{"formula": "HfO2", "sg": "Pca21", "case": "Si on Hf's site next to Ta on Hf's site", "xc": "r²SCAN", "remark": "some electrons of Si_Hf–Ta_Hf(-4) may be the host's own; the host may rearrange around Si_Hf–Ta_Hf(-4)", "metastable transition level above valence band (-3/-4) [eV]": 4.56, "metastable transition level above valence band (-4/-5) [eV]": 4.82}